DFT results

r2SCAN+rVV10 run on RhAsTe in P213 finished: computed VBM–CBM gap = 0.72 eV